We ran G0W0 with the Bethe-Salpeter equation (from r2SCAN) on calcium orthostannate (Pbam) and found that its theoretical Eg^opt (G0W0+BSE) is 4.83 eV, its energy of the lowest-lying direct excitonic state at the G₀W₀+BSE level is 4.86 eV and its theoretical exciton binding energy Eb accounted for in the optical band gap is 0.35 eV. Experimentally, it has a band gap of 5.05 eV.
When an AlMgSi(001) slab (Pnma) is calculated with BEEF-vdW, on RPBE's structures, the ΔE_ads of H* (DFT, BEEF-vdW) is -0.17 eV, the CO adsorption energy (BEEF-vdW) is -0.50 eV and the difference in adsorption energies (H minus CO) at the BEEF-vdW level is 0.32 eV.
We ran r2SCAN on a Hf5C4O(001) slab (I4/m) and found that its surface formation energy is 1.79 J/m2.
We ran derived from HSE06, and from the study of self-trapping (r2SCAN+rVV10, with the carrier's self-interaction removed), with any spin-orbit correction on lithium metavanadate (P2_1/c) and found that its theoretical bandgap with any SOC correction, minus the depth of the hole polaron level is 2.38 eV.
When a dilute Y solute in RhNb2Hf2 (I4/mmm) is calculated with r2SCAN, the Y solution energy E_sol is 0.75 eV, the Y dissolution enthalpy under solute-saturated conditions is 0.88 eV and the Y impurity relaxation volume Ω_rel is 6.0 Å³.
When VCrS3 (R-3) is calculated with r2SCAN, the magnetic moment is 0.40 μ_B/atom.
When Sn7Fe8La8Ca8SbO48 (P1) is calculated with r2SCAN+U, the formation enthalpy is -2.67 eV atom⁻¹.
We ran r2SCAN on AuRb4O4 (I4/m) and found that its theoretical E_gap is 0.12 eV.